{"compound": "Pb₃ZrTi₂O₉", "space_group": "P4mm", "method": "DFT-PBEsol", "lattice constant a [Å]": 3.948, "lattice constant c [Å]": 12.64}
{"compound": "AlPO₄", "space_group": "I-4", "system": "Sn substituting for Al, 1 in 5", "method": "DFT-PBEsol", "lattice constant a [Å]": 5.102, "lattice constant c [Å]": 7.473, "mean distance from the doped site to its 4 nearest neighbours [Å]": 2.094, "change in volume per atom [%]": 2.766}
{"compound": "B2 AlRh", "space_group": "Pm-3m", "method": "DFT-PBE", "lattice constant a [Å]": 3.002, "measured": "a = 2.981 Å (B2)"}
{"compound": "B2 CoFe", "space_group": "Pm-3m", "method": "DFT-PBEsol", "lattice constant a [Å]": 2.810, "density [g/cm³]": 8.591, "mean distance to the nearest neighbour [Å]": 2.433, "shortest distance between two atoms [Å]": 2.433, "measured": "a = 2.86 Å (wairauite), density 8.23 g/cm³ (wairauite, calculated from X-ray cell)"}